DFT results

r2SCAN+U predicts that Ruddlesden–Popper Co3La4O10 (P21/c, No. 14) has a crystal density of 7.04 g/cc, a decomposition energy ΔE_d (compound minus competing phases) of -2 meV/atom and a DOS(E_F) of 0.07 per eV per atom.
r2SCAN+rVV10 gives NbMnPb2O6 (P1, No. 1) a magnetization M of 0.00 Bohr magnetons per atom.
r2SCAN meta-GGA predicts that Th2Na3CsF12 (P-1, No. 2) has an incompressibility of 28 GPa.
r2SCAN meta-GGA predicts that Tl4CsF5 (Cmcm, No. 63) has a crystal density of 7.43 g/cc, a decomposition energy ΔE_d (compound minus competing phases) of 44 meV/atom and an atomisation energy per atom of 3.37 eV atom⁻¹.
r2SCAN meta-GGA gives LiMn2AsN (P4/mmm) a current spin polarization along the optimal direction of 9 %, a maximum altermagnetic spin splitting of 2.29 eV, an average altermagnetic spin splitting of 0.601 eV and an energy gain of the most stable altermagnetic configuration over the lowest non-altermagnetic one of 80.8 meV per magnetic atom.
B3LYP predicts that Ac2NiMnO6 (R-3) has a mean atomic volume of 12.5 Å^3/atom.
r2SCAN meta-GGA predicts that OsBaK2O6 (R-3, No. 148) has a magnetization M of 0.00 Bohr magnetons per atom.
r2SCAN meta-GGA gives CdAgRbTe2 (I-4m2, No. 119) a formation energy of -0.70 eV atom⁻¹.